AsHg2Li2Sb3Sn2 in Fmm2, #42 by SevenNet-l3i5 (machine-learned potential) => volume 29.4 A^3/atom
MoN3Ti2 in Immm, #71 by GGA-PBE => a 2.990 angstrom, b-axis length 4.271 angstrom, c-axis lattice parameter 9.160 angstrom, crystal density 6.633 g/cc, average nearest-neighbor distance ⟨dNN⟩ 2.109 angstrom
Co2NiPd in Cmmm, #65 by LDA => magnetic moment 1.13 μB/atom
AlBGa2P4 in Pm, #6, -3% biaxial strain in the (001) plane by HSE06@PBE => calculated direct band gap 1.383 eV
S7SeSn3Ti in P3m1, #156, -1.6% uniaxial strain along [1-100] by PET-OMat-S+D3(BJ) (machine-learned potential) => total energy per atom referenced to zero strain 2.053 meV atom⁻¹, applied uniaxial stress (σ > 0 for tension) -1.857 GPa
CuPt-ordered GaAlAs2 in R3m, -1.5% uniaxial strain along [0001] by LDA => volume 22.2 A^3/atom
LaMg2O6Ta in P4/mmm, #123 by SevenNet-l3i5 (machine-learned potential) => volume 15.2 A^3/atom
bismuth oxyselenide (Bi2O2Se) in I4/mmm, #139, -0.8% biaxial strain in the (001) plane by GGA-PBEsol => lowest zone-center optical phonon frequency (negative if imaginary) 62.48 cm^-1